According to RPBE, CaOsO2Te (space group P4/mmm) has a net magnetization of 0.0 μ_B/atom.
At the HSE06@PBE level, AgO (space group P21/c) (remark: doubtful: the step to a band edge, which was taken from another method's bands, may not hold here) shows a calculated direct gap E_g,dir of 0.635 eV.